1. rhombohedral Pb2GaNbO6 (space group R32, rhombohedral), nonmagnetic calculation: r2SCAN meta-GGA ρ 8.86 g cm⁻³, atomisation energy per atom 5.24 eV atom⁻¹
2. orthorhombic Nb3CAs (space group Cmcm, orthorhombic): r2SCAN meta-GGA ρ 8.18 g cm⁻³, atomisation energy per atom 6.63 eV atom⁻¹, density of states at the Fermi energy 0.444 per eV per atom
3. trigonal ZnZrN2 (space group P-3m1, trigonal): r²SCAN+D4 ρ 6.24 g cm⁻³
4. tetragonal Tl2ZnF4 (space group I4/mmm, tetragonal): r2SCAN meta-GGA ρ 7.79 g cm⁻³, ΔE vs. competing phases -2 meV atom⁻¹, atomisation energy per atom 3.53 eV atom⁻¹
5. LiCeON (space group P4/nmm): r²SCAN+rVV10 ρ 4.63 g cm⁻³, ΔE vs. competing phases 153 meV atom⁻¹, atomisation energy per atom 5.43 eV atom⁻¹
6. TiO(C4O4) (space group P4): r²SCAN+rVV10 ρ 2.32 g cm⁻³, ΔE vs. competing phases 350 meV atom⁻¹, atomisation energy per atom 6.29 eV atom⁻¹
7. monoclinic RbGaSn2O6 (space group C2/m, monoclinic): r²SCAN+rVV10 ρ 5.75 g cm⁻³, ΔE vs. competing phases 23 meV atom⁻¹, atomisation energy per atom 4.76 eV atom⁻¹
8. tetragonal LaAuBi2 (space group P4/nmm, tetragonal): DFT (PBE) ρ 11.00 g cm⁻³, ΔE vs. competing phases 40 meV atom⁻¹, atomisation energy per atom 3.74 eV atom⁻¹, density of states at the Fermi energy 0.41 per eV per atom
9. alpha-NaAlO2 (space group R-3m): r2SCAN meta-GGA ρ 3.60 g cm⁻³; vs observed: density = 3.61 g/cm³ (α-NaFeO2 type, high-pressure form, synthesised at 110 kbar and 900 C)
10. cubic AgScSe2 (space group Fd-3m, cubic): r²SCAN+rVV10 ρ 5.96 g cm⁻³, atomisation energy per atom 4.44 eV atom⁻¹; vs observed: AgScSe2 (orthorhombic, AgErSe2 type, P212121): density = 5.33 g/cm³ (X-ray density)
11. KNa2PO4 (space group I-42m): r²SCAN+rVV10 ρ 2.75 g cm⁻³, ΔE vs. competing phases -2 meV atom⁻¹, atomisation energy per atom 4.68 eV atom⁻¹
12. trigonal PdZrS2 (space group P3m1, trigonal): r²SCAN+rVV10 ρ 5.64 g cm⁻³, atomisation energy per atom 5.42 eV atom⁻¹
13. LaCI (space group C2/m): r2SCAN meta-GGA ρ 5.19 g cm⁻³, atomisation energy per atom 5.37 eV atom⁻¹, density of states at the Fermi energy 0.32 per eV per atom
14. hexagonal CaGaGe (space group P63/mmc, hexagonal): r2SCAN meta-GGA ρ 4.56 g cm⁻³, ΔE vs. competing phases -22 meV atom⁻¹, atomisation energy per atom 3.55 eV atom⁻¹, density of states at the Fermi energy 0.24 per eV per atom
15. ZrCuAl (space group Imma): r2SCAN meta-GGA ρ 6.19 g cm⁻³, atomisation energy per atom 4.85 eV atom⁻¹, density of states at the Fermi energy 0.51 per eV per atom
16. hexagonal cadmium(II) telluride (space group P6422, hexagonal): r²SCAN+rVV10 ρ 6.47 g cm⁻³, ΔE vs. competing phases 72 meV atom⁻¹, atomisation energy per atom 2.36 eV atom⁻¹; vs observed: CdTe (F-43m): density = 5.849 g/cm³, cohesive energy = 2.06 eV per atom (heats of formation)
17. tetragonal Na4AlGe (space group P4/nmm, tetragonal): r2SCAN meta-GGA ρ 1.80 g cm⁻³, ΔE vs. competing phases 24 meV atom⁻¹, density of states at the Fermi energy 0.30 per eV per atom
18. tetragonal CdGaAlTe4 (space group I-4, tetragonal): r²SCAN+rVV10 ρ 5.32 g cm⁻³, ΔE vs. competing phases 0 meV atom⁻¹, atomisation energy per atom 3.09 eV atom⁻¹
19. rhombohedral TiGeO3 (space group R-3, rhombohedral): r²SCAN+rVV10 ρ 4.06 g cm⁻³, atomisation energy per atom 5.99 eV atom⁻¹
20. HfNiSb (space group Pnma): DFT (PBE) ρ 11.17 g cm⁻³, ΔE vs. competing phases 51 meV atom⁻¹, atomisation energy per atom 5.12 eV atom⁻¹, density of states at the Fermi energy 0.55 per eV per atom
21. trigonal PbBiAs (space group P3m1, trigonal): r²SCAN+rVV10 ρ 9.04 g cm⁻³, ΔE vs. competing phases 12 meV atom⁻¹, atomisation energy per atom 2.96 eV atom⁻¹, density of states at the Fermi energy 0.127 per eV per atom
22. calcite-type aluminium orthoborate: r²SCAN+rVV10 ρ 3.62 g cm⁻³, ΔE vs. competing phases -21 meV atom⁻¹, atomisation energy per atom 6.73 eV atom⁻¹
23. cubic Li2PdBi (space group F-43m, cubic): r2SCAN meta-GGA ρ 7.89 g cm⁻³, ΔE vs. competing phases -14 meV atom⁻¹, atomisation energy per atom 2.93 eV atom⁻¹, density of states at the Fermi energy 0.31 per eV per atom
24. triclinic Cd2B5O9I·H2O (space group P1, triclinic): r2SCAN meta-GGA ρ 4.44 g cm⁻³, ΔE vs. competing phases 32 meV atom⁻¹, atomisation energy per atom 5.40 eV atom⁻¹
25. orthorhombic Na4TiSe4 (space group Pnma, orthorhombic): r²SCAN+rVV10 ρ 3.33 g cm⁻³, ΔE vs. competing phases 10 meV atom⁻¹, atomisation energy per atom 3.57 eV atom⁻¹
26. tetragonal NaCuAs (space group P4/nmm, tetragonal): DFT (PBE) ρ 4.68 g cm⁻³, ΔE vs. competing phases 15 meV atom⁻¹, atomisation energy per atom 2.79 eV atom⁻¹, density of states at the Fermi energy 0.46 per eV per atom
27. orthorhombic LiSrAs (space group Pnma, orthorhombic): optB86b-vdW ρ 4.11 g cm⁻³, ΔE vs. competing phases -68 meV atom⁻¹
28. LiCeNF2 (space group Cmcm): r²SCAN+rVV10 ρ 5.37 g cm⁻³, ΔE vs. competing phases 58 meV atom⁻¹, atomisation energy per atom 5.46 eV atom⁻¹
29. tetragonal Y8Ge5C2 (space group I-4, tetragonal): r2SCAN meta-GGA ρ 5.49 g cm⁻³, ΔE vs. competing phases 55 meV atom⁻¹, atomisation energy per atom 5.34 eV atom⁻¹, density of states at the Fermi energy 0.54 per eV per atom
30. orthorhombic PSBr (space group Pbcm, orthorhombic): r²SCAN+D4 ρ 2.72 g cm⁻³, ΔE vs. competing phases 35 meV atom⁻¹
31. O3-NaScO2: DFT (PBEsol) ρ 3.59 g cm⁻³
32. rhombohedral RbNa2Au3P2 (space group R-3m, rhombohedral): r²SCAN+rVV10 ρ 7.00 g cm⁻³, ΔE vs. competing phases 2 meV atom⁻¹, atomisation energy per atom 3.18 eV atom⁻¹